Calculated properties

Ta<sub>50</sub>C<sub>25</sub>N<sub>25</sub> in the amorphous state, non-spin-polarized | r2SCAN (remark: a learned potential made the glass) | average Bader charge of C: -1.75 e | average Bader charge of N: -1.70 e | average Bader charge of Ta: 1.73 e